Computed values

We ran hybrid DFT (HSE06) on strontium peroxide (SrO2) (space group I4/mmm, no. 139) and found that its calculated min. direct gap is 4.67 eV.

We ran r²SCAN+rVV10 on SnCaTe2 (space group C2/c, no. 15) and found that its B_0 is 44 GPa.

When pyrite-type CdSe2 (space group Pa-3) (temperature: 600, bands: hse06, carriers: electrons, doping: 19) is calculated with phonons at Γ and the response to a field (r²SCAN+rVV10), the static relative permittivity supplied to AMSET is 15.5 and the effective polar optical phonon energy ħω_po is 18 meV.

When the (10-13) surface of ThBeSi (space group P63/mmc) is calculated with DFT (r2SCAN), the WF is 3.53 eV.

We ran Boltzmann equation in PET-MAD, on a structure that the potential relaxed and DFT didn't on BeSiO3 (space group Ibam, no. 72) (temperature: 300, grain: 20) and found that its κ_C/(κ_P + κ_C) at room temperature (phonon BTE, ML potential) is 2.06 %, its τ_4ph⁻¹/τ_tot⁻¹ for heat-carrying phonons at room temperature (machine-learned potential, Boltzmann equation) is 10.7 %, its phonon mean free path at which the normalized cumulative κ_L reaches 0.5 (BTE with an MLFF, T = 300 K) is 80.6 nm, its 300 K lattice thermal conductivity (LTC) along a from the Peierls–Boltzmann equation using a machine-learned potential is 30.59 W/mK, its κ_lat along the b axis at room temperature from the phonon Boltzmann equation with a machine-learned potential is 22.26 W/mK and its c-axis phonon thermal conductivity κ_ph at room temperature (Boltzmann transport equation, MLFF) is 25.27 W/mK.

When InCsSb4 (space group Fdd2, no. 43) is calculated with DFT (r2SCAN), the enthalpy of formation is -0.26 eV atom⁻¹.

We ran DFT (r2SCAN) on InCdAu (space group R-3m, no. 166) and found that its calculated density is 10.14 g/cm3, its energy relative to competing phases is -4 meV/atom, its E_coh is 2.56 eV atom⁻¹ and its electronic density of states at the Fermi level N(E_F) is 0.35 per eV per atom.

When Be8Ni4Co (space group R-3m, no. 166) is calculated with the RPA on formation and cohesion (on r²SCAN's orbitals), the RPA atomization energy per atom is 3.91 eV atom⁻¹.

When Cd2HgTe2Se (space group Cmc21, no. 36) is calculated with DFT (r2SCAN), the r2SCAN λ_ep at a hole doping of 0.1 h⁺/atom is 0.26, the logarithmic average phonon frequency ω_log at 0.1 holes per atom in r2SCAN is 5.2 meV, the anisotropic T_c at a doping of 0.1 holes per atom (r2SCAN) is 0.0 K and the r2SCAN superconducting transition temperature at a doping of 0.1 holes per atom is 0.0 K.

When CaGe2B2O8 (space group P-3, no. 147) (temperature: 300) is calculated with Boltzmann equation in PET-MAD, on a structure that the potential relaxed and DFT didn't, the κ_C/(κ_P + κ_C) at room temperature (phonon BTE, ML potential) is 12.22 %, the τ_4ph⁻¹/τ_tot⁻¹ for heat-carrying phonons at room temperature (machine-learned potential, Boltzmann equation) is 12.6 %, the phonon mean free path at which the normalized cumulative κ_L reaches 0.5 (BTE with an MLFF, T = 300 K) is 12.8 nm, the 300 K lattice thermal conductivity (LTC) along a from the Peierls–Boltzmann equation using a machine-learned potential is 3.41 W/mK, the κ_lat along the b axis at room temperature from the phonon Boltzmann equation with a machine-learned potential is 3.41 W/mK and the c-axis phonon thermal conductivity κ_ph at room temperature (Boltzmann transport equation, MLFF) is 2.79 W/mK.

When Ga2NiLa (space group C2/m, no. 12) is calculated with phonons alone in r²SCAN, at 300 K, the mean free path of conduction electrons at room temperature with the r2SCAN meta-GGA is 2.8 nm.

We ran DFT (r2SCAN) on a HfRu2Si(331) slab (space group Fm-3m, no. 225) and found that its surface energy per unit area is 2.71 J m⁻².